DFT results

Crystal	Case	Functional	Remark	Base-10 logarithm of the binding constant K at 25 °C
the aqueous equilibrium [Bi(H2O)8]³⁺ + C2H3O2⁻ ⇌ [Bi(C2H3O2)(H2O)6]²⁺ + 2 H2O	ligand, in any protonation state: acetate	LC-ωPBE-D3(BJ)/SMD//B3LYP-D4 with no outer waters	the same calculation in ωB97M-V/SMD missed its lab check; the method's mean absolute error on like measurements is 8.8 log units	12.4